Task: estimate the r2SCAN+rVV10 result for one CH4 molecule in non-crystalline SiBCN with 8 atom % H (represented by Si₂₈B₂₄N₅₄C₈H₁₀) (at the saddle point, passing through a ring of 8 Si, 3 B and 11 N at one cell's bottleneck, centered 1.61 Å from the nearest atom of the glass before gas insertion, closest approach H to H 1.89 Å) (remark: the glass is a bond-switching model; for the intact gas, which may also react with the glass).
Answer: QTAIM charge of the molecule -0.02 e, maximum bond length in the molecule 1.091 Å, max. atomic displ. (host atoms) 0.79 Å and distortion energy of the glass matrix 0.69 eV

Q: What does B2GP-PLYP-D3(BJ)//ωB97X-D3(BJ) give for gaseous NbOF (name: fluorooxoniobium) (remark: the singlet is spin-contaminated, so the true gap is probably about twice this)?
A: The electronic energy difference (singlet minus triplet) is 0.26 eV.

Q: What does rev-vdW-DF2//r2SCAN+rVV10 give for Mo(CO)6 adsorbed on a full inhibitor layer of butyltrihydroxysilane (bound by Si(nBu)(OH)3 + H* → SiC4H11O2* + H2O; 2.8 per nm²) on amorphous SiO2 with 4.1 OH per nm² (1.45 nm² cell) (remark: not checked against measurements; one patch of a glass that a learned potential made; the slab has a lower form)?
A: The molecular adsorption energy (negative if bound) is -0.58 eV.

Q: What does DFT (r2SCAN) give for the 8 O atoms (those within 4 Å of the defect) at an O vacancy holding one H (charge -1; as H on metal; the missing O was bonded to 2 Ga and 1 Zn; nearest metals Zn at 1.7 Å, Ga at 1.7 Å, Ga at 2.9 Å, Ga at 3.5 Å and In at 3.8 Å) in low-density a-InGaZnO₄ model with ρ = 4.75 g·cm⁻³ (remark: not checked against measurements; a learned potential made the glass; metals trap two of the electrons, and in HSE06 such forms are almost never as stable as charge +1; without the cell's charged background, about 0.2 eV higher per unit of positive charge)?
A: The mean initial-state chemical shift in O 1s binding energy with respect to the same sites in the defect-free host is -0.05 eV.

Task: estimate the ωB97M-V//ωB97X-D3(BJ) result for the gas-phase dissociation Ge(NMe2)2⁺ → Ge(NMe2) + NMe2⁺ (remark: not checked against measurements; a ground state's spin is unsure; the ion is taken intact, though it has a lower isomer).
Answer: dissociation energy D_0 4.35 eV

Q: What does harmonic transition-state theory on RPBE//rev-vdW-DF2 give for the reaction MoCl4* + SiI3* → MoCl3* + SiClI3* on Si-terminated tetragonal MoSi2(112) (remark: the surface itself rearranges; further bonds break past the saddle)?
A: The log10(k_f/s⁻¹) at 200 °C, per site at unit coverages is 5.8, the log10(k_f/s⁻¹) at 300 °C, per site at unit coverages is 7.0 and the log10(k_f/s⁻¹) at 400 °C, per site at unit coverages is 7.9.

Q: What does r2SCAN+rVV10 give for an N atom (bonded to 2 C and Ta; N-C 1.45 to 1.46 Å, N-Ta 2.04 Å; one of 2 alike) of intact adsorbed Ta(NMe2)5 on Ir(111)-(2×2) with 0.25 ML of O in fcc sites (adsorbate coverage of 0.98 per nm²) (remark: at best metastable, as a reacted form is lower)?
A: The z − z(top heavy atom of the adsorbate-free surface) is 3.1 Å.

Task: estimate the RPBE on rescaled r2SCAN geometries result for a free-standing (110) slab, 0.7 nm thick, of Ta (tantalum) [Im3̄m] (3 atomic layers thick, top surface covered by an ordered nitrogen overlayer at 6.5 atoms nm⁻², T = 300 K, current ∥ [001]) (remark: not checked against measurements).
Answer: width-normalized ballistic conductance 9.88 G₀/nm, Sharvin conductance per unit area 1.08 ×10¹⁵ S/m², Sharvin conductance per unit area relative to the bulk value 0.620, relative conductivity σ/σ_bulk (constant-τ approximation, same τ for both) 0.462 and G_bal/G_bal,clean along the same crystal direction 0.597